First-principles data

formula  space group  system  method  result
Fe3Mn3HfSiGe5  P2  under biaxial strain of +0.8% in the (100) plane  DFT (PBEsol)  longest distance from Ge to its first shell of neighbours 3.152 Å; strain normal to the (100) plane -0.440 %
GeSi3O8  P2/m  under biaxial strain of +1% in the (010) plane  DFT (PBEsol)  longest distance from Ge to its first shell of neighbours 1.954 Å; strain normal to the (010) plane -0.529 %